Br adsorbed on clean GaAs(110), coverage 4.4 nm⁻², reaction 1/2 Br2(g) → Br(surface), 1.35 nm² supercell by HSE06//r2SCAN+rVV10 (remark: r2SCAN+rVV10 missed its lab check on metals; a rebuilt layer, which a real surface needn't reach) -> integral reaction energy at this coverage, averaged from zero coverage -1.42 eV, mean reaction energy between 3.0 nm⁻² and this coverage -1.28 eV
amorphous gallium zinc oxide with an atomic Ga:Zn ratio of 5:1, O atom (of a hydroxyl; neighbours Ga at 2.01 Å (which has 4 O), Ga at 2.01 Å (3 O); H at 0.970 Å; 0.97 Å from the defect) at interstitial H (charge -1; as a hydroxyl; nearest metals Ga at 2.4 Å, Ga at 2.5 Å, Ga at 2.6 Å, Ga at 3.1 Å and Ga at 3.2 Å) by HSE06 on r2SCAN geometries (remark: such values missed their lab check; a learned potential made the glass; metals trap two of the electrons; includes a lasting rearrangement of the glass) -> ¹⁷O quadrupole coupling constant (C_Q) -6.77 MHz, η (EFG) 0.44
Hf(NEtMe)4 adsorbed on hydroxylated rutile SnO2(110), with 4.7 terminal OH and 4.7 bridging OH per nm², coverage 0.58 per nm², intact by r2SCAN+rVV10 (remark: the gap nearly closes, so it's sensitive to the cell and method; at best metastable, as a reacted form is lower in r2SCAN+rVV10) -> change in nonlocal dispersion energy on adsorption -0.99 eV
amorphous mixed oxide of indium, gallium and zinc in the atomic proportions 3:1:1, O atom (bonded to 3 In; 3.45 Å from the defect) at an O vacancy holding two H (charge 0; as two H on metals; the missing O was bonded to 4 In; nearest metals In at 2.1 Å, In at 2.2 Å, In at 2.4 Å, In at 2.6 Å and In at 3.8 Å) by LAK on r2SCAN geometries (remark: such values missed their lab check; a learned potential made the glass; the structure isn't a minimum in HSE06) -> ¹⁷O quadrupole coupling constant (C_Q) 5.02 MHz
gaseous WCl5(NiPr2), name: pentachloro(diisopropylamido)tungsten by ωB97X-D3(BJ) -> E_ZPE 5.594 eV
first transition state in the aqueous cleavage of the Ge-Ge bond of Ge(OGeH3)2(GeH3)-GeH3 (a cluster model of germanium under its native oxide) by OH⁻, 3 further explicit waters, etchant at 1 mol/L, associative path; at this point: Ge-O forms by ωB97M-V/SMD//B3LYP-D4 -> Ge-Ge Wiberg bond order (bond to the leaving group) 0.93, IAO charge on the central Ge atom 0.89 e, leaving Ge atom charge (IAO) 0.26 e, WBI of the forming Ge–O bond 0.04
bare WC(0001), ending in W, ordered monolayer of the thiol C18H38S (R-SH → RS* + ½ H2, R = octadecyl), 5.47 × 10¹⁴ molecules/cm², 2 per cell by rev-vdW-DF2 (remark: this kind of calculation missed its lab check; such changes were mostly too negative) -> WF shift vs. uncoated substrate -2.47 eV
amorphous In-Ga oxide (In:Ga = 1:5), Ga atom (bonded to 5 O; to 4 O without the defect; 2.23 Å from the defect) at interstitial H (charge -1; as a hydroxyl; nearest metals Ga at 2.2 Å, Ga at 2.3 Å, Ga at 2.3 Å, Ga at 2.6 Å and Ga at 2.7 Å) by LAK on r2SCAN geometries (remark: such values missed their lab check; a learned potential made the glass; metals trap two of the electrons, and in HSE06 such forms are almost never as stable as charge +1; includes a lasting rearrangement of the glass) -> C_Q(⁷¹Ga) -25.6 MHz
first transition state (TS1) in the aqueous reaction of F⁻ with AlF2(H2O)-NHAl(OH)2(H2O) (AlN model cluster, Al-N scission), 3 further explicit waters, etchant at 1 mol/L, a path on which the metal first binds the new group; at this point: Al-F forms and 2 H transfers by ωB97M-V/SMD//B3LYP-D4 -> Wiberg index of the scissile Al–N bond to the leaving group 0.46, IAO charge on the central Al atom 1.56 e, leaving N atom charge (IAO) -1.06 e, WBI of the forming Al–F bond 0.15
4H-carborundum, Sc_Si-O_C associate, 4H polytype, charge +1, on the C site with 4 Si at 1.88 to 1.90 Å and the Si site with 4 C at 1.88 to 1.89 Å, atom: C with 3 Si at 1.83 Å and 1 Sc at 2.09 Å, 2.1 Å from the defect by r2SCAN ΔSCF (remark: such values missed their lab check) -> C 1s core-level shift relative to the same site in the perfect crystal -0.60 eV, C 1s BE shift referenced to the mean over C sites in the pristine host -0.63 eV, initial-state term of ΔEB(C 1s) (defective minus perfect crystal, same site) -0.53 eV, ΔEB(C 1s) due to final-state effects (vs. the same site in the pristine host) -0.07 eV
B4 zinc monoxide, N_O-Ag_Zn associate, charge +2, spin 1, about Cs symmetry, nucleus: O with 3 Zn at 1.92 to 1.94 Å and 1 Ag at 2.25 Å, 3.24 Å from the atom with the most spin, mean of 2 alike by HSE -> oxygen-17 hyperfine interaction tensor eigenvalue closest to zero -3.52 MHz, ¹⁷O HFC principal value Aii (second largest in magnitude) -3.84 MHz, ¹⁷O A-tensor eigenvalue of largest magnitude -12.2 MHz, core correction A1c to the ¹⁷O Fermi-contact hyperfine coupling 2.27 MHz
amorphous SiO2 with a surface F coverage of 4.1 nm⁻², etch step (*O)2SiF2 + CF3(g) → (*O)SiF2(CF3) + *O• (CF3• breaking the Si-O back bond, from the Si side), cleaving the 1.61 Å bond of one Si at the site, initially bound to F (1.56, 1.58 Å) and O (1.60, 1.61 Å), 1.45 nm² slab cell by transition-state theory on HSE06-D3(BJ)//r2SCAN+rVV10 (remark: this method missed its lab check on barriers; a lower path may exist; one patch of a glass that a learned potential made; one site of one small amorphous model; semilocal DFT tends to lower or remove radicals' barriers; the surface is metastable, as it has a lower form) -> log10(k/s⁻¹) for barrier crossing from the adsorbed state at 25 °C -37.2, log10(k/s⁻¹) for barrier crossing from the adsorbed state at 250 °C -16.1
wurtzite-type AlN with beryllium substituted on 12.5% and hafnium on 12.5% of the cation sites, zero stress, single Al36Be6Hf6N48 SQS, homogeneous polarization switching via the nonpolar h-BN-like phase by r²SCAN (remark: not checked against measurements) -> energy barrier for polarization reversal 175.7 meV per formula unit, energy of the polarization-reversed state with respect to the starting state, for a fixed dopant arrangement -3.6 meV per formula unit, switched charge density along c divided by two (Ps) 121.5 μC cm⁻²
a single Co adatom on Al(111) under 3% of biaxial compression by GGA-PBEsol (remark: the same calculation in r2SCAN+rVV10 missed its lab check on metal adatoms; the adatom is metastable, as it's lower once it enters or rearranges the surface; functionals disagree on its spin) -> ΔE_ads from the free atom (negative = exothermic) -4.197 eV
single-layer WS2 with an amorphous HfO2 overlayer, O vacancy (charge 0; 3.2 Å into the amorphous HfO2 from the interface; nearest its centre are Hf at 1.9 Å, Hf at 1.9 Å and Hf at 2.4 Å) in a stack by PBEsol on HSE06+D3(BJ) geometries (remark: atoms' shifts narrowly missed their lab check; one small model of the interface) -> initial-state contribution to the defect-induced O 1s binding-energy shift of an atom 2.8 Å from the defect's center 0.11 eV, initial-state contribution to the defect-induced O 1s binding-energy shift ΔEB, averaged over 2 atoms at a distance of 2.9 Å from the defect center 0.11 eV, initial-state contribution to the defect-induced Hf 4f binding-energy shift of an atom 3.1 Å from the defect's center 0.04 eV, initial-state contribution to the defect-induced O 1s binding-energy shift of an atom 3.1 Å from the defect's center 0.11 eV, initial-state contribution to the defect-induced O 1s binding-energy shift of an atom 3.2 Å from the defect's center 0.07 eV, initial-state contribution to the defect-induced O 1s binding-energy shift ΔEB, averaged over 3 atoms at a distance of 3.3 Å from the defect center 0.06 eV
H atom transfer from adsorbed CH3CH2CH3 to the Si-terminated Mo5Si3(110) surface, leaving CH3CH2CH2* by RPBE//rev-vdW-DF2 (remark: the reactant is unbound in this method, so this means little) -> activation energy (Ea) relative to the adsorbed reactant state 1.40 eV
dangling bond on a Ga atom bonded to three N, with H added, near the interface of Si3N4 on the polar orientations of GaN, Ga-face GaN(0001)/Si3N4, interface no. 1, 0.6 Å on the GaN side by TASK (remark: one site in one model; a metastable level in HSE06; a lower structure may be missing; the passivant doesn't stay bonded at the defect; a form with H as a separate proton is probably lower; the defect moves or rebonds away from this site; the same calculation in HSE06 missed its lab check) -> defect transition level (-1/-2) above EV of GaN 0.75 eV
Cl-doped amorphous Ga-Zn-O (one Cl_O, Ga:Zn = 1:1), site: O, original bonds: O–Ga 1.84 Å, O–Ga 1.89 Å, O–Zn 1.91 Å by r²SCAN (remark: a learned potential made the glass; not checked against measurements; one site in one model; one of its charges may have a lower form; in a larger cell the conduction band may take its electrons; includes a lasting rearrangement of the glass) -> (+/−) charge transition level below the CBM -0.19 eV
wurtzite AlN in P63mc, O on N's site next to Zr on Al's site, charge 0, spin 1, about Cs symmetry, nucleus: Al with 4 N at 1.87 to 1.91 Å, 2.9 Å from the atom with the most spin, mean of 2 alike by PBEsol on HSE06 geometries (remark: the ground state is unsure; the isotropic part lacks core polarization) -> isotropic component of the aluminum-27 hyperfine interaction 10.6 MHz, ²⁷Al anisotropic hyperfine constant b (A∥ = a + 2b) 0.77 MHz
the reaction 2 [AlH(CH3)2]2(g) + 1/3 [CuI]3(g) → CuAl(s) + 2 Al(CH3)3(g) + Al(CH3)2I(g) + 2 H2(g) by ωB97M(2) with measured sublimation enthalpies and rev-vdW-DF2's formation energy of the solid (remark: the same calculation in ωB97M-V missed its lab check) -> ΔHr at 298 K 0.26 eV
the reaction Sc(MeCp)3* → Sc(MeCp)2* + (MeCp)* on Al/Sc-terminated Al3Sc(111) precovered with 2.5 CH3CH(CH2)CH3 per nm², 2.03 nm² cell by harmonic transition-state theory on RPBE//rev-vdW-DF2 (remark: the barrier may be too high, as the path starts above the reactants' lowest state; any barrier to entering the layer is left out; only an estimate, as no saddle converged; may be too fast, as any rise to the separated fragments isn't counted) -> base-10 logarithm of the reaction probability per incident gas molecule at 300 °C, if not blocked by the layer -32.0
the gas-phase protolysis Ir(acac)3 + HI → Ir(acac)2I + Hacac, Hacac: acetylacetone (enol), acac: acetylacetonate by PBE0-D3(BJ)//ωB97X-D3(BJ) (remark: the same calculation in ωB97M-V missed its lab check on activation energies) -> ΔH‡ (298 K, singlet path, vs. separated reactants) 87.5 kJ/mol
bixbyite-phase In2O3(111) after hydroxylation, with 3.4 OH/nm² in bridging positions, N atom (in C6H18N3Sn; bonded to 2 C and Sn) of the adsorbed product of the step O-H* + Sn(NMe2)4 → O-Sn(NMe2)3* + HNMe2, adsorption density 0.56 nm⁻² by r2SCAN ΔSCF on r2SCAN+rVV10 geometries (remark: its lab check passed, but had no case like this; the product may have lower forms) -> BE(N 1s) relative to E_vac of the surface prior to adsorption (single-line experimental calibration) 402.89 eV
osmium in P63/mmc, mode I cleavage on (0001), cut across the 2.16 Å interlayer gap by r²SCAN -> decohesion energy without relaxation at a separation of 1.4 Å beyond the equilibrium interplanar spacing 5.170 J m⁻², decohesion energy without relaxation at a separation of 1.9 Å beyond the equilibrium interplanar spacing 5.995 J m⁻², decohesion energy without relaxation at a separation of 2.6 Å beyond the equilibrium interplanar spacing 6.452 J m⁻², decohesion energy without relaxation at a separation of 3.6 Å beyond the equilibrium interplanar spacing 6.628 J m⁻², energy per unit area to pull the two halves far apart without relaxation 6.674 J m⁻²